Formula, Space group, Case, Method, Remark, Result
"asymmetrical tilt boundary (0 1 -1)/(1 5 -6) in face-centered cubic iridium, tilt axis [111], misorientation 8.9°", -, -, RPBE, not checked against measurements, EGB 1.29 J/m^2
tetragonal ordered Ge0.25Si0.75, "P-4m2, no. 115", "nickel interstitial, ordered compound, μi set to the pure elements", rev-vdW-DF2 with HSE06 band edges, a lower state may be missing; not checked against measurements, midgap formation energy 0.87 eV; most stable charge state with the Fermi level at midgap 0.00 e
amorphous In-Ga-Zn-O (In:Ga:Zn = 1:1:4), -, "O atom (neighbours Ga at 1.84 Å (which has 3 O), Zn at 1.96 Å (4 O), In at 2.07 Å (6 O); 3.0 Å from the defect) at an O vacancy (charge 0; the missing O was bonded to 1 Ga and 2 Zn; nearest metals Zn at 1.5 Å, Ga at 1.6 Å, Zn at 1.8 Å, Zn at 3.4 Å and In at 3.6 Å)", r²SCAN with a full core hole, such values missed their lab check; a learned potential made the glass, O K-edge XAS onset shift vs. the same atom in the defect-free structure -0.58 eV; O K-edge XAS spectral centroid relative to that of the same atom in the absence of the defect 0.21 eV
"single Ir atom on unsupported graphene with a six-carbon hole (one ring) functionalized with H, one per rim atom on all 6 rim atoms", -, relaxed adsorption geometry, r²SCAN+rVV10, this method missed its lab check, out-of-plane distance from the centre plane of the sheet 1.45 Å
a single B adatom on bare TiN(100), -, -, rev-vdW-DF2, not checked against measurements, "E_ads (vs. isolated atom, negative = bound) -4.634 eV"
NO adsorbed on Ru(0001) precovered with 1.3 PhEt per nm², -, "1.59 nm² cell, PhEt: ethylbenzene", RPBE//rev-vdW-DF2, the same calculation in rev-vdW-DF2 missed its lab check on clean surfaces; the clean surface's cell may differ in width, shift in adsorption energy vs. the clean surface (positive if weaker) 0.14 eV
transformation of H2O plus GeF3(OSiH3) into SiH3(OH) plus GeF3(OH) under aqueous conditions, -, "undissociated solutes at 1 mol L⁻¹ in pure water, no explicit solvent molecules", ωB97M-V/C-PCM//B3LYP-D4, checked against only a few measurements, reaction Gibbs energy ΔrG at 25 °C -4.5 kJ/mol
In-Zn-O in the amorphous phase (In:Zn at. ratio 1:3), -, "O atom (bonded to 1 In and 3 Zn; 2.66 Å from the defect) at an O vacancy (charge +2; the missing O was bonded to 1 In and 3 Zn; nearest metals Zn at 1.7 Å, In at 2.0 Å, Zn at 2.6 Å, Zn at 3.1 Å and Zn at 3.2 Å)", r²SCAN, such values missed their lab check; a learned potential made the glass, C_Q(¹⁷O) 2.21 MHz; ηQ 0.80
gas-phase reaction Ti(NMe2)4(SMe2) → Ti(NMe2)4 + Me2S, -, -, ωB97M(2)//PBE0-D3(BJ), not checked against measurements; a ligand is only loosely held, enthalpy of bond dissociation at 298 K 17.4 kJ/mol
"Si(100)-(2×1), with one H on each dimer atom", -, "reaction Si-H* + Si3H8 → Si-SiH2(SiH3)* + SiH4, 1.18 nm² cell, gas at 10 Pa", transition-state theory on ωB97M-V//r²SCAN+rVV10, r2SCAN+rVV10 missed its lab check on sticking probabilities; with estimated vibrations, "base-10 logarithm of the per-site net rate in s⁻¹ at 150 °C, assuming no competing reactions -24.8; base-10 logarithm of the per-site net rate in s⁻¹ at 250 °C, assuming no competing reactions -20.3; base-10 logarithm of the per-site net rate in s⁻¹ at 350 °C, assuming no competing reactions -17.1; base-10 logarithm of the per-site net rate in s⁻¹ at 450 °C, assuming no competing reactions -14.9"
SrTiO3 (amorphous), -, "reaction Sr-O + H2O → Sr-OH + H-O of one molecule with one Sr-O bond, lowest of all such bonds tested", r²SCAN+rVV10, "barely checked against measurements; a learned potential made the glass; probably about 0.2 eV too low, to judge by coupled cluster on molecules; the search is unsure in glasses with a metal; the attacked bond doesn't fully break", transition state energy ETS (referenced to the free gas and pristine glass) -1.09 eV
MoHI3 adsorbate on Mo(110), -, -, rev-vdW-DF2, "some starts fell apart, so it may be short-lived", net Bader charge of the adsorbate -1.22 e; work function change upon adsorption at one adsorbate per 1.12 nm² -0.69 eV; harmonic ν_max of the adsorbate 1356 1/cm
monoclinic (P21/c) ZrO2 with Nd on 6.25% of the cation sites and compensating vacancies on 1.56% of the O sites, -, "stress-free, one quasi-random Zr30Nd2O63 cell", HSE, not checked against measurements, average high-frequency dielectric constant ε∞ 4.47
amorphous InGaZnO4 of low density (5.53 g/cm³), -, "O atom (bonded to 1 In, 1 Ga and 1 Zn; 2.42 Å from the defect) at an O vacancy holding two H (charge 0; as two H on metals; the missing O was bonded to 1 In and 2 Ga; nearest metals Ga at 1.6 Å, In at 2.2 Å, Ga at 2.5 Å, Zn at 2.9 Å and Ga at 3.6 Å)", LAK on r²SCAN geometries, such values missed their lab check; a learned potential made the glass, C_Q(¹⁷O) 4.81 MHz
amorphous SiO2 with 4.1 OH/nm², -, "reaction Ru(C6H6)(chd) → Ru(C6H6)* + chd (Ru(C6H6)(chd) = (benzene)(1,3-cyclohexadiene)ruthenium) at a full inhibitor layer of acetic acid (bound by AcOH + OH* → C2H3O2* + H2O; 3.4 per nm²), less one molecule per cell,, 1.45 nm² slab cell, gas phase at 10 Pa", transition-state theory on HSE06-D3(BJ)//r²SCAN+rVV10, "not checked against measurements; from a constrained structure, not a true saddle; one patch of a glass that a learned potential made; the constraint may raise the top; the slab has a lower form; the true top may be higher; with estimated vibrations", "base-10 logarithm of the per-site net rate in s⁻¹ at 150 °C, assuming no competing reactions -30.0; base-10 logarithm of the per-site net rate in s⁻¹ at 250 °C, assuming no competing reactions -24.5; base-10 logarithm of the per-site net rate in s⁻¹ at 350 °C, assuming no competing reactions -20.8"
the aqueous reaction HF + Ga(OH)2(SbH2)(H2O) → GaF(OH)2(H2O) + SbH3, -, "undissociated molecules at 1 mol/L in pure water, no explicit solvent", r²SCAN-D4/SMD//B3LYP-D4, checked against only a few measurements; the continuum hydrates HF too weakly, reaction Gibbs energy ΔrG at 25 °C -42.1 kJ/mol
Cu(111) (clean surface), -, "O atom (bonded to C and Hf; one of 2 alike) of intact adsorbed Hf(OMe)4, coverage 1.14 × 10¹⁴ cm⁻²", PBEsol ΔSCF on r²SCAN+rVV10 geometries, "its lab check passed, but had no case like this; the hole is probably overscreened in this small cell; a charge-transfer final state, so the main line may lie higher", "O 1s binding energy (referenced to the Fermi level, calibrated to one measured line) 531.34 eV"
gas-phase dissociation ZrEtCl2 → ZrEtCl + Cl, -, -, PBE0-D3(BJ)//ωB97X-D3(BJ), not checked against measurements; a ground state's spin is unsure, D_0 5.31 eV
gas-phase dissociative ionization e⁻ + SnCl2(thf) → SnCl2⁺ + THF + 2 e⁻, -, thf: tetrahydrofuran, r²SCAN-D4//ωB97X-D3(BJ), not checked against measurements, thermodynamic energy threshold E_thr at 0 K 10.70 eV
single Na atom on freestanding 1H-MoTe2 monolayer with one Te vacancy in the top Te layer, -, "relaxed adsorption geometry, approach from above", r²SCAN+rVV10, this method missed its lab check, out-of-plane position relative to the sheet centre plane 2.69 Å
pair of neutral Mg and Y atoms in vacuum, -, "lowest state found, E(AB) − E(A) − E(B)", scalar-relativistic MP2, not checked against measurements, interatomic potential at 0.25 Å 5516.5 eV; interatomic potential at 0.3 Å 3596.0 eV; interatomic potential at 0.35 Å 2458.1 eV; interatomic potential at 0.4 Å 1755.8 eV; interatomic potential at 0.45 Å 1298.4 eV; interatomic potential at 0.5 Å 975.2 eV
rutile TiO2 with 2 Ti replaced by Al and 1 oxygen vacancy in a supercell of 8 formula units, -, "lowest arrangement found, (101) film strained 50% of the way to the lattice of RuO2, space group P1", r²SCAN+rVV10, not checked against measurements, normalized projection of the VBM onto O atoms 0.98; Ti weight at the conduction band minimum (CBM) 0.89; O weight at the conduction band minimum (CBM) 0.09
Cu at an Al site of the [001] Σ5 (310) symmetric tilt grain boundary in θ-CuAl2, -, "on an Al site 2.2 Å from the boundary plane, one antisite atom per 0.91 nm²", r²SCAN, not checked against measurements, E_seg vs. substitutional solute in bulk CuAl2 (E_seg < 0: segregation favored) -0.12 eV
HfO2 on Al2O3 (both amorphous), -, O atom (bonded to 1 Al at 1.81 Å and 4 Hf at 2.06 to 2.71 Å; 2.3 Å from the defect's centre; 0.5 Å into the amorphous HfO2 from the interface) at an O vacancy (charge -1; spin moment 1 μB; 1.7 Å into the amorphous HfO2 from the interface) in a stack, HSE06 ΔSCF, atoms' shifts narrowly missed their lab check; one small model of the interface; the mean of any spin-split line; includes a wider rearrangement of the stack, ΔBE(O 1s) vs. the interior mean of defect-free amorphous HfO2 0.36 eV
amorphous Al2O3 with 7.2 OH/nm², -, "reaction W(CO)6 → W(CO)5* + CO at a full inhibitor layer of (dimethylamino)trimethylsilane (bound by SiMe3(NMe2) + H* → SiC3H9* + C2H7N; 2.7 per nm²), 1.11 nm² slab cell, gas phase at 10 Pa", transition-state theory on r²SCAN+rVV10, not checked against measurements; one patch of a glass that a learned potential made; the slab has a lower form; with estimated vibrations, "base-10 logarithm of the per-site net rate in s⁻¹ at 150 °C, assuming no competing reactions -28.1; base-10 logarithm of the per-site net rate in s⁻¹ at 250 °C, assuming no competing reactions -22.9; base-10 logarithm of the per-site net rate in s⁻¹ at 350 °C, assuming no competing reactions -19.3"
the gas-phase reaction SiCl(CH3)3 + Si(NH2)4 → Si(CH3)3(NH2) + SiCl(NH2)3, -, second reactant: a molecular model of an amino group; surface modeled: silicon nitride, ωB97X-D3(BJ), -, relative entropy ΔS of the singlet TS in step 1 of 2 at 298 K and 1 bar (separated reactants as zero) -175.6 J/(mol K); vibrational zero-point term in H(TS) − H(separated reactants) for elementary step 1 of 2 along the singlet route 8.9 kJ/mol
AsIn, -, "substitutional silicon impurity at the indium site, 1×10²⁰ cm⁻³ of defects in the +1 charge state, neglecting phonon-carrier scattering", r²SCAN + T-matrix and Boltzmann transport, this method missed its lab check on dopants that give free carriers; the defect's scattering is probably a little low; the host's gap nearly or wholly closes in this functional, average defect scattering rate of 0.5 THz phonons from the force-constant difference alone 0.028 ns⁻¹; average defect scattering rate of 1 THz phonons from the force-constant difference alone 1.0 ns⁻¹; average defect scattering rate of 1.5 THz phonons from the force-constant difference alone 18 ns⁻¹; average defect scattering rate of 2 THz phonons from the force-constant difference alone 53 ns⁻¹
"diamond(100)-(2×1), with one H on each dimer atom", -, "band of the bend of CH bonded to three C (the higher in wavenumber of 2 such; 24 modes per cell), lateral cell size 1.0 nm²", GGA-PBEsol, "not checked against measurements; rough, from few k-points", in-plane IR intensity per cell (x + y) 28 km/mol
aluminum-doped SiGe (F-43m) with a dopant concentration of 8.7×10²⁰ atoms/cm³ (3.7% of the germanium replaced), -, "non-SOC calculation, ordered alloy host at its undoped r2SCAN lattice constants, periodic neutral impurity array", LAK on r²SCAN geometries, not checked against measurements, "doped-to-undoped band velocity ratio at the Fermi surface, corrected for supercell band folding 0.98; fraction of spectral weight remaining in the unfolded band at the Fermi surface (FS) 92 %; Al band character at EF 3.6 %; percentage contribution of the replaced atom to the undoped band at the Fermi level 2.2 %"
gas-phase fragmentation of PHF⁺ to H⁺ and neutral PF, -, -, ωB97M-V//ωB97X-D3(BJ), not checked against measurements, dissociation energy (T = 0 K) 7.33 eV
AlN, -, "oxygen interstitial, charge -1, spin 1/2, about Cs symmetry, nucleus: Al with 4 N at 1.77 to 1.91 Å, 1.77 Å from the atom with the most spin", PBEsol on HSE06 geometries, this charge is never the stable one; the isotropic part lacks core polarization, ²⁷Al isotropic hyperfine coupling constant -23.2 MHz; axial hyperfine coupling constant b of ²⁷Al with A∥ = a + 2b 1.94 MHz
N2 adsorbed on Si-terminated ZrSi2(021) (axes c < a < b), -, -, RPBE//rev-vdW-DF2, the same calculation in rev-vdW-DF2 missed its lab check, "adsorption energy E_ads (negative = bound) 0.03 eV; formation energy (reference species: NH3(g), H2(g)) 1.64 eV"